* RbCaUI6 (P-31c, No. 163): r²SCAN+U site moments (U) 2.87 μB